orthorhombic Hf$_{6}$In$_{5}$Sb (Cmmm) by r2SCAN => nearest neighbours (In–In) 3.00 Å, nearest neighbours (Hf–In) 3.07 Å, nearest neighbours (Hf–Sb) 3.07 Å
cubic NbFeOsGa (F$\bar{4}$3m) by r2SCAN => nearest neighbours (Fe–Ga) 2.66 Å, nearest neighbours (Nb–Fe) 2.66 Å, nearest neighbours (Nb–Os) 2.66 Å
RbK2Br3 (Immm) by r2SCAN+rVV10 => nearest neighbours (K–Br) 3.26 Å, nearest neighbours (Rb–Br) 3.33 Å
Cs2U3Se8 (C2/m) by r2SCAN+rVV10 => nearest neighbours (U–Se) 2.72 Å, nearest neighbours (Cs–Se) 3.54 Å
Ba2Pd2Ga (C2/c) by r2SCAN => nearest neighbours (Pd–Ga) 2.62 Å, nearest neighbours (Ba–Pd) 3.23 Å
monoclinic KGeVTe$_{3}$ (P2$_{1}$/m) by r2SCAN+rVV10 => nearest neighbours (Ge–Te) 2.64 Å, nearest neighbours (V–Te) 2.65 Å, nearest neighbours (K–Ge) 3.39 Å
tetragonal ordered In$_{0.8}$Ga$_{0.2}$ (P4/nbm) by r2SCAN => nearest neighbours (In–Ga) 2.91 Å
Heusler Pd$_{2}$TiSn (Fm$\bar{3}$m) by r2SCAN => nearest neighbours (Pd–Sn) 2.78 Å, nearest neighbours (Pd–Ti) 2.78 Å
monoclinic InSn (P2$_{1}$/m) by r2SCAN => nearest neighbours (In–In) 3.03 Å, nearest neighbours (Sn–Sn) 3.03 Å
tetragonal Hf$_{2}$CuAs$_{3}$ (P$\bar{4}$m2) by r2SCAN => nearest neighbours (Cu–As) 2.60 Å, nearest neighbours (Hf–As) 2.71 Å
orthorhombic Sc$_{5}$Si$_{2}$Sb$_{2}$ (Cmce) by r2SCAN => nearest neighbours (Si–Si) 2.70 Å, nearest neighbours (Sc–Si) 2.77 Å, nearest neighbours (Sc–Sb) 2.94 Å
cubic Ra$_{2}$PaTiO$_{6}$ (Fm$\bar{3}$m) by r2SCAN => nearest neighbours (Ti–O) 2.09 Å, nearest neighbours (Pa–O) 2.19 Å, nearest neighbours (Ra–O) 3.02 Å
RhTh4Se2S (P2/m) by r2SCAN+rVV10 => nearest neighbours (Rh–Th) 2.80 Å, nearest neighbours (Th–S) 2.86 Å, nearest neighbours (Th–Se) 3.01 Å
orthorhombic Sc$_{3}$As (Cmcm) by r2SCAN => nearest neighbours (Sc–As) 2.76 Å
CuTi4N2S (P-6m2) by r2SCAN => nearest neighbours (Ti–N) 2.08 Å, nearest neighbours (Ti–S) 2.46 Å, nearest neighbours (Cu–Ti) 2.69 Å
rhombohedral Al$_{3}$RhS$_{6}$ (R$\bar{3}$) by r2SCAN => nearest neighbours (Al–S) 2.38 Å, nearest neighbours (Rh–S) 2.40 Å